Task: estimate the r²SCAN+rVV10 result for a loss peak (mostly the O-H stretch of weakly hydrogen-bonded OH bonded to Si; the lower in wavenumber of 2 such) in the infrared difference spectrum (after less before, reacting groups only, field normal to the surface, 20 cm-1 line width) of the step O-H* + SiMe2(NMe2)2 → O-SiMe2(NMe2)* + HNMe2 on (101) surface of α-cristobalite SiO2 with 4.9 Q³ silanols/nm² (cell area 1.6 nm²) (remark: such values missed their lab check in r2SCAN+rVV10; the product may have lower forms).
Answer: harmonic frequency ω 3696 cm⁻¹